First-principles data

| Formula | System | Method | Remark | Result |
|---|---|---|---|---|
| a free-standing (100) film of 8 cation layers cut from tetragonal (P42/nmc) Hf0.5Zr0.5O2 | indexed on a 3.6 × 3.6 × 5.2 Å cell, Hf and Zr in alternate planes, at +3% biaxial strain, bare | one-shot HSE06 on r2SCAN+rVV10 orbitals and geometries | not checked against measurements; it may have no barrier to the lower form; only metastable; the k-mesh can miss a band edge | ionisation energy (mean of both faces) 7.28 eV; electron affinity (mean of both faces) 1.92 eV; theoretical band gap (counting any surface states) 5.4 eV |
| isolated slab with 6 metal-atom layers built from bulk P21/c HfO2 in the (010) orientation | 2 HCl(ads) per side per cell, cell area 26 Å² | one-shot HSE06 on r2SCAN+rVV10 orbitals and geometries | this method missed its lab check; sensitive to the arrangement of H; the k-mesh can miss a band edge | ionisation energy (from the bulk band edge, mean of both faces) 9.18 eV |